Computed values

When a Zn atom (bonded to 2 C, and to Ru of the surface) of intact adsorbed ZnEt2 on (2×2)-O/Ru(0001) (0.25 ML, hcp hollow) (adsorbed at a surface density of 0.57 × 10¹⁴ per cm²) is calculated with RPBE ΔSCF on r2SCAN+rVV10 geometries (remark: not checked against measurements; at best metastable, as a reacted form is lower), the work-function-corrected Zn 2p3/2 core-level shift relative to Zn bonded to 2 C in gaseous ZnEt2 (adsorbate-free surface Φ added) is -1.94 eV. When the breaking by water, helped by NH3, of the Si-Si bond of an edge Si(OH)F-Si on a ten-atom silicon cage capped with H (a (100)-face cluster model of silicon), in aqueous solution (plus 3 explicit H2O, etchant conc. 1 M, proceeding associatively) is calculated with ωB97M-V/C-PCM//B3LYP-D4 (remark: this method missed its lab check), the Gibbs free energy of the product complex relative to the separated reactants at 25 °C is -76.5 kJ mol⁻¹. When a gain peak (mostly the O-H stretch of OH bonded to Hf) in the infrared difference spectrum (after less before, reacting groups only, field normal to the surface, 20 cm-1 line width) of the step Hf-O-H* + SiMe3(NMe2) → Hf-O-SiMe3* + HNMe2 (earlier: HfCl4 binds at O-H and loses Cl as HCl, then H2O replaces the grafted group's Cl with OH, releasing HCl (three times)) on α-cristobalite SiO2(101) with 4.9 single silanols per nm² (1.6 nm² cell) is calculated with r2SCAN+rVV10 (remark: not checked against measurements; the product may have lower forms), the IR intensity increase ΔI per cell, as one line of the same peak height is 2.0 km/mol. We ran DFT-HSE06 on a Mn dopant on a Hf site (Mn_{Hf}) in HZO (HfZrO4) (space group Pc) (polar orthorhombic phase, Hf and Zr in alternate (001) planes, charge +1, spin 2, about C1 symmetry, nucleus: O with 1 Mn at 1.90 Å, 1 Hf at 2.10 Å and 1 Zr at 2.26 Å, 1.9 Å from the atom with the most spin) (remark: a state with opposed spins is lower; the ground state is unsure) and found that its ¹⁷O principal hyperfine coupling constant (smallest in magnitude) is -0.50 MHz, its intermediate-magnitude principal value of the ¹⁷O hyperfine tensor is 5.31 MHz, its largest-magnitude principal value of the ¹⁷O hyperfine tensor is -23.0 MHz and its core correction A1c to the ¹⁷O Fermi-contact hyperfine coupling is 5.29 MHz. When N substituting for O near the a-Al2O3/a-In3GaZn2O8 interface (0.2 Å deep in the a-Al2O3 layer measured from interface 1, bonded to 3 Al) is calculated with HISS (remark: one site in one model; the same calculation in HSE06 missed its lab check), the effective Hubbard correlation energy U of the defect at charge 0 is 0.16 eV. When TiO2 in the rutile structure with Ga on 2 of the Ti sites and 1 O site left vacant in 8 formula units ((101) film strained to lattice-match SnO2, minimum-energy configuration among those sampled, P1 space group, ideal rutile coordinate system) is calculated with DFT-PBEsol (remark: not checked against measurements; for one orientation of the dopants; the film keeps a shear from its dopants' order), the unit cell parameter a is 4.737 Å, the lattice parameter b is 4.772 Å and the length of lattice vector c is 2.949 Å. When the Mo-H pair (Mo_{W}–H_{i}) in 2H-tungsten disulfide (2H polytype, at the measured lattice, charge +1, Cs symmetry, local vibrational mode: the 4th highest of 5, mostly of atoms other than the defect's H, in a phonon gap) is calculated with DFT-r2SCAN (remark: its lab check passed, but had no case like this), the harmonic vibrational frequency is 209 cm⁻¹. We ran DFT-r2SCAN on a Ga atom (neighbours O at 1.84, 1.87 and 1.87 Å; H at 1.67 Å; nearest metal Ga at 2.98 Å; 1.67 Å from the defect) at an O vacancy holding one H (charge +1; as H on metal; the missing O was bonded to 3 Ga; nearest metals Ga at 1.7 Å, Ga at 2.0 Å, Ga at 2.3 Å, Ga at 3.3 Å and In at 3.5 Å) in amorphous In-Ga oxide (In:Ga = 1:1) (remark: such values missed their lab check; a learned potential made the glass) and found that its ⁷¹Ga NMR quadrupolar coupling parameter C_Q is -11.4 MHz and its electric field gradient asymmetry parameter is 0.56. We ran HSE06 on r2SCAN geometries on a metal with a share of the trapped electrons at interstitial H (charge -1; with two electrons trapped on metals) in amorphous In-Zn oxide (In:Zn = 1:1) (remark: such values missed their lab check, which had only other elements; a learned potential made the glass; most sites may ionize in a larger cell; some sites aren't minima in HSE06; most sites include a lasting rearrangement of the glass; most sites are probably less stable than at charge +1) and found that its average absolute ¹¹⁵In quadrupole coupling constant C_Q for the 7 sites where In is bonded to 5 O is 252 MHz. We ran transition-state theory on PBEsol with r2SCAN+rVV10's prefactor on a lone Co adatom at a step of Pt(100) whose edge runs along a close-packed row (remark: the same calculation in r2SCAN+rVV10 missed its lab check on barriers; the prefactor is assumed, and may be tenfold off) and found that its step-edge exchange rate per path for adatom descent at 25 °C is 0.029 s⁻¹, its step-edge exchange rate per path for adatom descent at 100 °C is 21 s⁻¹, its step-edge exchange rate per path for adatom descent at 250 °C is 38000 s⁻¹ and its step-edge exchange rate per path for adatom descent at 400 °C is 2.4e+06 s⁻¹. We ran DD-r2SCAN on Bi on Si's site next to Bi on Si's site in diamond cubic Si (space group Fd-3m) (net spin 1 μB at charge +1 and 0 μB at charge 0) (remark: one charge is never the lowest (negative U); it has rearranged away from the named sites; the pair isn't bound at some charges) and found that its ΔQ (+1/0) is 13.42 amu^½ Å and its ΔR_max between charge states +1 and 0 is 0.77 Å. We ran optB88-vdW on rev-vdW-DF2 geometries on an ordered monolayer of the phosphonic acid C4H11O3P (R-PO(OH)2 → RPO3* + H2, R = butyl) on bare (111)-oriented aluminum surface (molecular coverage 3.63 nm⁻², 1 per periodic cell) (remark: not checked against measurements; a thicker slab binds a little more weakly) and found that its monolayer formation energy per molecule from the uncoated substrate and the vapor (negative values favorable) is -3.79 eV.